wurtzite gallium mononitride (P6_3mc), Hg substituting for Ga, charge 0, spin 1/2, about Cs symmetry, nucleus: Ga with 4 N at 1.92 to 1.96 Å, 5.18 Å from the atom with the most spin, mean of 2 alike by hybrid DFT (HSE06) (remark: the isotropic part lacks core polarization) -> smallest-magnitude principal value of the ⁶⁹Ga hyperfine tensor -6.76 MHz, gallium-69 hyperfine parameter along the principal axis of second-strongest coupling -11.5 MHz, principal value of A(⁶⁹Ga) with the greatest magnitude -13.0 MHz